DFT results

According to PET-OMat-S (machine-learned potential), CoRu2W (space group R-3m, #166) has a shear modulus (VRH average) of 113.2 GPa, an E_Hill of 293.8 GPa, an elastic stiffness coefficient c11 of 409.6 GPa, an elastic stiffness coefficient c12 of 176.0 GPa, an elastic stiffness coefficient c13 of 143.3 GPa and an elastic stiffness coefficient c33 of 428.8 GPa.

At the r2SCAN+rVV10 level, BiMg5Ga2 (space group I4/mmm, #139) ((001) plane strained biaxially by -0.8%) shows an electronic density of states near the Fermi level (within about 0.2 eV) of 0.375 states/eV per atom.

According to DFT (r2SCAN), scandia (space group P6_3/mmc, #194) has a bulk elastic modulus of 176 GPa. Experiment gives Sc2O3 (Ia-3) a bulk modulus of 154 GPa.

At the DFT (LDA) level, HgF (space group I4/mmm) (remark: doubtful: it includes the strain energy of another functional's geometry) shows an enthalpy of formation of -1.3 eV per atom. In experiments on it, the formation enthalpy is -485 kJ/mol for Hg2F2 (298 K).

At the MACE-MPA-0 (machine-learned potential) level, VCu2NaS4 (space group P-42m, #111) shows a lowest zone-center optical phonon frequency (negative if imaginary) of 67.69 cm-1.

At the DFT (r2SCAN) level, AlCuZr (space group Imma, #74) (+1.5% [010] uniaxial strain) shows a V/N of 16 Å^3/atom.

At the rev-vdW-DF2 level, gray arsenic (under biaxial strain of +2.4% in the (0001) plane, other dimensions fixed) shows a lowest zone-center optical phonon frequency (negative if imaginary) of 156.0 cm-1.

At the DFT (r2SCAN) level, ZnMnAgAsTe4 (space group I-4, #82) (at the lattice parameters of AgLiMnAsTe4) shows a net magnetization of 0.6 μB/atom.